Computed values

crystal  space group  case  theory  remark  net spin moment [μB per atom]  measured
Fe2Co  -  (010) film, about 8 Å thick ({110} on the underlying cubic axes), with Al for the outermost Fe  DFT-r2SCAN  -  1.36  -
ReWS₃Se  P3m1  -  DFT-HSE06  -  0.15  -
(001)-oriented Pd₃Ni surface  C2/c  film 4.4 angstroms in thickness  DFT (LDA)  -  0.46  -
frohbergite (iron ditelluride)  -  (001) facet, film 5.8 angstroms in thickness  DFT-PBEsol  doubtful  0.35  -
dhcp Co  P63/mmc  (0001) surface, 9.9 Å film  DFT-PBEsol  -  1.60  -
CoFe2O4  Fd-3m  -  DFT-PBEsol  -  0.71  saturation moment per atom = 0.529 μB (spinel)
CoCu  P63/mmc  (10-10) surface, 8.5 Å film  RPBE  -  0.80  -
Ni (nickel)  -  film, in (111) orientation,, about 14 Å thick, with palladium in place of the outermost nickel  DFT-PBEsol  -  0.50  -
(001)-oriented CoCu₂ surface  I4/mmm  film 22.0 angstroms in thickness  DFT (LDA)  -  0.50  -
lacunar spinel Mo₄GaS₈  F4̄3m  -  r²SCAN+D3(BJ)-ATM  -  0.08  -
NiSePS2  C2  sheet, 1 layer  PBE+D3(BJ)  -  0.38  -
(100)-oriented T′-phase neodymium copper oxide surface  -  film 3.9 angstroms in thickness  DFT-PBE  -  0.86  -
B20 MnSi  P213  (001) surface, 4.5 Å film  DFT-PBE  -  1.08  -
(110)-oriented MnRh surface  Pm3̄m  film 16.9 angstroms in thickness  PW91  -  2.07  -
ilmenite-type cobalt titanium trioxide  -  -  DFT (LDA)  -  0.60  -
RuCoNi₂  Cm  -  AM05  -  0.53  -